Simulation summary

1. Cd$_{3}$Se$_{2}$S (#9): r2SCANh (remark: doubtful: it includes the strain energy of another functional's geometry) energy of mixing from CdSe and CdS in the F-43m structure 2.719 meV/atom